r2SCAN+rVV10 predicts that PdSiTe3 (No. 12) has a theoretical least direct gap with spin-orbit coupling of 0.91 eV.